Computed values

- ordered Ta$_{0.5}$Nb$_{2.5}$Sn [P4$_2$/mcm, tetragonal]: Eliashberg theory (on r2SCAN's linear response, with PBEsol's spin-orbit correction) intrinsic coherence length ξ$_0$ (r²SCAN, SOC-corrected where applicable) 6 nm, λ × mean-squared phonon energy from r2SCAN (SOC correction included, if any) 386 meV², α²F-weighted log-average phonon energy from r2SCAN, including any correction for SOC 12.6 meV